With r2SCAN, we obtain for ZnHfF6 in No. 12 an electronic dielectric constant of 2.14, a minimum optical phonon frequency at q = 0 of -24 1/cm and a highest zone-centre phonon wavenumber with the longitudinal-optical (LO) correction of 663 1/cm.

With r2SCAN+U+rVV10, we obtain for Ag2MnCl4 in Cmmm an average volume per atom of 23 Å³/atom.

With PBE, we obtain for HgSn4Se4 in No. 121 a magnetic moment per atom of 0.0 Bohr magnetons per atom.

With HSE06, we obtain for LuCu2Se2I in R-3m a computed Eg (direct) of 2.12 eV, a ρ_calc of 6.32 g/cm³ and a signed distance to the hull of all other phases (positive above) of 100 meV per atom.

Calculations on MnGa4 in No. 229 with r2SCAN yield an enthalpy of formation of -0.1 eV per atom.

Calculations on Na3LiW2O8 in No. 1 with r2SCAN+rVV10 yield a magnetic moment per atom of 0.0 Bohr magnetons per atom.

With r2SCAN, we obtain for Li6MgO4 in No. 166 a signed distance to the hull of all other phases (positive above) of 20 meV per atom.

With r2SCAN+rVV10, averaged at 300 K, we obtain for K2MnSbCl in No. 129 a mean hole effective mass mh* of 0.58 mₑ.

Calculations on LaBN2 in No. 36 with r2SCAN yield a ρ_calc of 5.49 g/cm³, a signed distance to the hull of all other phases (positive above) of 56 meV per atom and an atomization energy per atom of 6.43 eV per atom.

With HSE06, we obtain for ZnSb2 in No. 98 a computed bandgap energy of 0.0 eV.

Calculations on AgTiO(AsO4) in No. 33 with r2SCAN yield an average volume per atom of 14 Å³/atom.

Calculations on TmTl8 in No. 139 with r2SCAN (remark: 4f moments left out) yield a magnetic moment per atom of 0.0 Bohr magnetons per atom.

Calculations on HfZrS in P-6m2 with phonons alone in PBEsol, at 300 K yield an electron λ_mfp(300 K) of 5.9 nm.

Calculations on Ca3B2N4 in No. 148 with r2SCAN yield a ρ_calc of 2.60 g/cm³, a signed distance to the hull of all other phases (positive above) of 23 meV per atom and an atomization energy per atom of 5.54 eV per atom. In experiments on Ca3B2N4 (β, cubic, Im-3m), the density is 2.511 g/cm³ (calculated from X-ray cell).

Calculations on Li2ZnIn in No. 216 with r2SCAN+rVV10 yield a ρ_calc of 4.91 g/cm³, a signed distance to the hull of all other phases (positive above) of -14 meV per atom, an atomization energy per atom of 2.21 eV per atom and a D(EF) of 0.23 per eV per atom.

Calculations on strontium iodate in No. 4 with r2SCAN yield a computed bandgap energy of 4.0 eV.